Crystal; Space group; System; Method; Remark; net magnetic moment of the simulation cell (spin only) [Bohr magnetons]; Largest on-site spin moment [Bohr magnetons]
CaMoO4; C2/m; Bi at the Ca position (Bi_Ca) (site 1 of 2), site fraction 1/4; BLYP+U; -; 1; 0.375
CoFCl; -; neutral Co vacancy in a sheet, 36-atom cell; TASK; -; 35; 2.822
MgLa2VO6; R-3; neutral vanadium antisite on the La site, 30 atoms per supercell; DFT-LDA; -; 5.001; 1.831
Sn3Ge11Si2; P3m1; In at the Sn position (In_Sn) (site 1 of 3), site fraction 1/9; DFT-LDA; doubtful; 0.000; 0.000
chalcopyrite CuInS2; -; Te at the In position (Te_In), site fraction 1/8; r²SCAN+rVV10; doubtful; 0.333; 0.073
YTaN2O; Pmc21; neutral Y vacancy (V_Y), 40 atoms per supercell; r2SCAN meta-GGA; -; 3; 0.612
tetragonal WO3; P4/ncc; Zn at the W position (Zn_W), site fraction 1/8; BLYP; doubtful: a missing or small moment may come from starting with too little spin, or none; 0.000; 0.000
MgZn2O3; P-3m1; neutral Zn vacancy, 24-atom cell; DFT (PBEsol); -; 1.999; 0.242
In6NAs5; Cm; Sn at the As position (Sn_As) (site 2 of 3), site fraction 1/15; DFT-LDA; doubtful; 0.154; 0.043
MnBiS2Br; C2/m; In at the Mn position (In_Mn) (next to 4 Br and 2 S), site fraction 1/6; DFT-LDA; not the ground state; 24; 4.239
Ag2FeSnSe4; Pmn21; Sb at the Sn position (Sb_Sn), site fraction 1/4; r2SCAN meta-GGA; doubtful: the moment doesn't fit the electron count, so bands are partly filled on this k-mesh; 0.855; 3.454
Na2CrF4; P21/c; Br substituting for F (3-fold site), 1 in 16; r²SCAN+rVV10; -; 16; 3.291